Calculated properties

## CrMoW (space group P4/nmm)
DFT (LDA) results
calculated band gap: 0.0 eV

## CdIn2O6Sn (space group R3), substitutional Pb impurity at the In site (site 1 of 2), sublattice concentration 1/6
DFT (LDA) results
calculated widest gap near the Fermi level: 0.350 eV
calculated gap between filled and empty levels: 0.000 eV